| crystal | space group | method | formation energy from the elements [eV atom⁻¹] |
|---|---|---|---|
| Ag4 Au4 Sn1 | I4/mmm | r2SCAN+rVV10 | -0.05 |